Calculated properties

[HLE17] MgCdPbZnSe4 [I-4]: computed band gap = 2.03 eV
[DFT-r2SCAN] tetragonal CuW [#123], constrained to the WIr lattice: computed band gap = 0.00 eV
[r²SCAN+rVV10] trigonal PtNb2S4Se2 [#156]: computed band gap = 0.00 eV
[DFT-HSE06] triclinic GaAgCl3Br [#1], uniaxial [100] strain of -2%: computed band gap = 4.65 eV
[HSE12s] monoclinic HgSnSrO2Cl2 [#8]: computed band gap = 3.36 eV
[HISS] orthorhombic Ni6TiHf [#65]: computed band gap = 0.00 eV
[r²SCAN+rVV10] orthorhombic ZrHf2N [#65], uniaxial [010] strain of +2.4%: computed band gap = 0.00 eV
[DFT-HSE06] trigonal Zn4CdMgTe6 [#156]: computed band gap = 1.88 eV
[HSEsol] tetragonal Mo4Ta [#87]: computed band gap = 0.00 eV
[DD-RSH-CAM] orthorhombic K3Rb3OTe2 [#42]: computed band gap = 2.94 eV
[DFT-HSE06] orthorhombic Ge2SiC [#25], (001) in-plane biaxial strain of +3%: computed band gap = 0.00 eV
[DFT (LDA)] rhombohedral HfSe2 [#166], (0001) in-plane biaxial strain of -1.5%: computed band gap = 0.00 eV; vs experiment: unstrained HfSe2 (phase not stated): band gap = 1.13 eV (indirect, bulk)
[HSE12s] tetragonal Zn3Mg2Te5 [#119]: computed band gap = 2.54 eV
[DFT-HSE06] Li2HgBr4 [I-42m], at 0.5 GPa: computed band gap = 3.42 eV
[r²SCAN+D3(BJ)] trigonal Ga7InSe6S2 [#156], uniaxial [11-20] strain of +1%: computed band gap = 1.29 eV
[SCAN] NiSi [Pmmn]: computed band gap = 0.00 eV; vs experiment: NiSi (Pnma): band gap = 0 eV (metallic, no gap)